DFT results

- the reaction MoO2Cl2* → MoOCl2* + O* on Mo(321) precovered with 5.4 Si per nm², 1.11 nm² cell: harmonic transition-state theory on optB88-vdW//rev-vdW-DF2 (remark: the same calculation in rev-vdW-DF2 missed its lab check on clean surfaces' barriers; it may split as it lands; may be too fast, as any rise to the separated fragments isn't counted) log10(kf/s⁻¹) at 200 °C 8.7, log10(kf/s⁻¹) at 300 °C 9.4, log10(kf/s⁻¹) at 400 °C 9.8